DFT results

Compound; Symmetry; Theory; Result
Y3GaAl2; P-3m1; DFT (r2SCAN); volume 23.1 Å³/atom
Zr6Zn5In; Immm; DFT (r2SCAN); "⟨V_Bader⟩(Zr) 17.3 Å^3; ⟨V_Bader⟩(Zn) 19.9 Å^3; ⟨V_Bader⟩(In) 24.9 Å^3"
RuOBr2; Immm; r2SCAN+rVV10; "hydrostatic pressure coefficient of the energy gap -45.7 meV/GPa; theoretical hydrostatic deformation potential of the gap (dE_g/dlnV) 1.36 eV; theoretical aV (lowest direct gap) 0.52 eV; fractional change in magnetic moment per fractional change in volume 0.36; bulk modulus 29.6 GPa"
LaMg5; P6/mmm; DFT (r2SCAN); "bare conduction-electron plasma energy Ep 3.49 eV; lowest of the three principal unscreened plasma energies 3.10 eV; lowest bulk plasmon energy 10.36 eV; LSPR quality factor −ε′/ε″ (λ = 633 nm) 0.79; solar absorptivity of the opaque material 33 %; visible light transmittance of a 10 nm film 27 %"
Ba4In2Te2S5; P4/mbm; DFT (r2SCAN); r2SCAN gap without SOC 2.41 eV
Ba4Pd4Ga; P42/n; DFT (r2SCAN); worst-axis resistivity scaling figure of merit ρ0 × λ 37.3 ×10⁻¹⁶ Ω m²
Sc3MgPt2; Pmc21; DFT (r2SCAN); "electronic density of states N(EF) with SO coupling 0.88 per eV per atom; cohesive energy Ec including the spin-orbit interaction 4.98 eV atom⁻¹"
Ca5Y3S8; R-3m; DFT (r2SCAN); "average Ca Bader charge 1.45 e; average Y Bader charge 1.84 e; average S Bader charge -1.60 e"